First-principles data

K2ZrF4Br2 (space group No. 139)
functional: HSE06
volume: 25.3 Å³ per atom

LaAg2AlPb (space group No. 107), I4mm atomic arrangement with 50% mixed pairs
functional: r2SCAN
volume: 23.8 Å³ per atom